Calculations on the band of the symmetric Si-C stretch of CH3 bonded to Si (mixed with the symmetric Si-O stretch of O bonded to two Si; one mode per cell) at the reacting site before the step O-SiMe3* + HfCl4 → O-HfCl3* + SiMe3Cl (earlier: SiMe3(NMe2) binds at O-H and loses NMe2 as HNMe2) on α-cristobalite SiO2(101) with 4.9 single silanols per nm² (1.6 nm² cell) with r²SCAN+rVV10 (remark: such values missed their lab check in r2SCAN+rVV10; less sure, as it couples to atoms that were held) yield a harmonic vibrational frequency of 600 cm-1 and a harmonic frequency with H replaced by D of 545 cm-1.
Calculations on the band of the antisymmetric C-H stretch of CH3 bonded to Si (2 modes per cell) at the reacting site after the step SiH3CH3(g) → SiH3* + CH3* (at two bonded surface atoms (bare Si and bare Si)) on (110)-oriented silicon with hydrogen surface termination outside the reaction site (1.3 nm² surface cell) with r²SCAN+rVV10 (remark: the product may have lower forms) yield an intensity-weighted ⟨ν̃_harm⟩ of 3116 cm-1, a ν_anh (Morse estimate) of 2987 cm-1 and a harmonic frequency with H replaced by D of 2305 cm-1.
Calculations on the band of the bend of OH bonded to two Hf (the lower in wavenumber of 2 such; 2 modes per cell) at the reacting site before the step O-H* + SiH3(NSi2H6) → O-SiH3* + disilazane on OH-covered monoclinic HfO2(-111) (2.3 terminal OH nm⁻², 2.3 bridging OH nm⁻²) (1.3 nm² surface cell) with rev-vdW-DF2 (remark: such values missed their lab check in r2SCAN+rVV10) yield an intensity-weighted ⟨ν̃_harm⟩ of 939 cm-1.
Calculations on the band of the C-C stretch of CH3 bonded to C (mixed with the O-C stretch of CH bonded to two C and O; the lower in wavenumber of 2 such; one mode per cell) at the reacting site after the step O-AlMe(OiPr)* + H2O → O-Al(OH)(OiPr)* + CH4 (earlier: AlMe2(OiPr) monomer binds at O-H and loses Me as CH4) on amorphous InGaZnO4 with 6.9 OH per nm² (1.2 nm² cell) with rev-vdW-DF2 (remark: such values missed their lab check in r2SCAN+rVV10; one small patch, and a learned potential made the glass; the product may have lower forms) yield a harmonic vibrational frequency of 816 cm-1.